Simulation summary

CdGeN2 (Pmc2_1) was studied in HSEsol, where its magnetization M equals 0.00 μ_B/atom.
Within r2SCAN+rVV10, KTl2Ag3S3 (P4/nmm) is found to have a magnetization M of 0.00 μ_B/atom.
Within DFT (PBE), CuBrCl5 (P-1) is found to have a magnetization M of 0.00 μ_B/atom.
Within DFT (PBE), BaCa2Bi2 (P-3m1) is found to have a magnetization M of 0.00 μ_B/atom.
Ca2BrCl3 (Pn-3m) was studied in r2SCAN+rVV10, where its magnetization M equals 0.00 μ_B/atom.
Within DFT (r2SCAN), 2H-CuScO2 (P63/mmc) is found to have a magnetization M of 0.00 μ_B/atom.
Within r2SCAN+D4, As4O4F12 (C222) is found to have a magnetization M of 0.00 μ_B/atom.
LuCr3Se6 (C2/m) was studied in r2SCAN+rVV10, where its magnetization M equals 0.00 μ_B/atom.
Within r2SCAN+rVV10, LiBF4 (I-42m) is found to have a magnetization M of 0.00 μ_B/atom.
SrFe2S4 (I422) was studied in DFT (r2SCAN), where its magnetization M equals 0.00 μ_B/atom.
Within r2SCAN+U, BaGd2CoO5 (Immm) is found to have a magnetization M of 0.00 μ_B/atom.
Within r2SCAN+D4, GeP (I4mm) is found to have a magnetization M of 0.00 μ_B/atom.
Within DFT (r2SCAN), La2HgF8 (Immm) is found to have a magnetization M of 0.00 μ_B/atom.
Within r2SCAN+D4, SCl4F2 (I-4) is found to have a magnetization M of 0.00 μ_B/atom.
Within r2SCAN+U, LiMn2O2(PO4) (P-1) (remark: the magnetic order is undecided) is found to have a magnetization M of 0.00 μ_B/atom.
MgPdF6 (R-3) was studied in DFT (PBE), where its magnetization M equals 0.00 μ_B/atom.
KCo2O3 (P21) was studied in r2SCAN+U+rVV10, where its magnetization M equals 0.00 μ_B/atom.
CsMn2SbS (I4mm) was studied in r2SCAN+rVV10, where its magnetization M equals 0.00 μ_B/atom.
NiBe4Al (F-43m) was studied in DFT (r2SCAN), where its magnetization M equals 0.00 μ_B/atom.
ScReMn (Imma) was studied in DFT (r2SCAN), where its magnetization M equals 0.00 μ_B/atom.
Rb2NaBF6 (Fm-3m) was studied in r2SCAN0, where its magnetization M equals 0.00 μ_B/atom.
SrCaFe2O5 (C2) was studied in r2SCAN+U, where its magnetization M equals 0.00 μ_B/atom.
Within r2SCAN+rVV10, HgBe4S5 (I-4) is found to have a magnetization M of 0.00 μ_B/atom.
Tl2CuFeF6 (I4/mmm) was studied in r2SCAN+U, where its magnetization M equals 0.00 μ_B/atom.
Within DFT (r2SCAN), Li4CuHgO4 (Pmm2) is found to have a magnetization M of 0.00 μ_B/atom.
Within DFT (r2SCAN), Li2MgS2 (P4_2/nmc) is found to have a magnetization M of 0.00 μ_B/atom.
Within DFT (r2SCAN), Zr4Ag3 (I4/mmm) is found to have a magnetization M of 0.00 μ_B/atom.
Ba2TiReO6 (P4/mmm) was studied in r2SCAN+U, where its magnetization M equals 0.00 μ_B/atom.
NbNi3B4 (P63/m) was studied in DFT (PBE), where its magnetization M equals 0.00 μ_B/atom.
hexagonal La(OH)3 (P6_3/m) was studied in r2SCAN+D4, where its magnetization M equals 0.00 μ_B/atom.
ZrNiBeZn (F-43m) was studied in r2SCAN+rVV10, where its magnetization M equals 0.00 μ_B/atom.
RbMo2F7 (Fm-3m) was studied in r2SCAN+U, where its magnetization M equals 0.00 μ_B/atom.